Q: What does r2SCAN with HSE06 band edges give for Er on Y's site in cubic Y2O3 [Ia-3] (site 24d at 0.28 0 0.25, in the growth that favours it most) (remark: further charges may be stable)?
A: The formation energy with Fermi level at valence band top (charge 0) is 0.09 eV.

Q: What does r2SCAN+U give for a random alloy of Mo0.5Mn0.5O2 [P42/mnm]?
A: The mean sizes of spin moments in atomic spheres (Mn) is 3.43 μB, the mean sizes of spin moments in atomic spheres (Mo) is 0.65 μB and the mean sizes of spin moments in atomic spheres (O) is 0.05 μB.

Task: estimate the HSE result for a Gd-for-Zn substitution in ordered Mg0.25Zn0.75S [I-42m] (4d site at (0, 0.5, 0.25)) (remark: further charges may be stable; 4f levels left out).
Answer: transition level above valence band (+1/-1) 3.53 eV and transition level below conduction band (+1/-1) 0.08 eV

Q: What does r2SCAN with HSE06 band edges give for a P-for-Si substitution in titanite (calcium titanium silicate) [C2/c] (Δμ at the growth limit of lowest defect ΔHf) (remark: further charges may be stable)?
A: The formation energy with Fermi level in mid gap is -1.49 eV.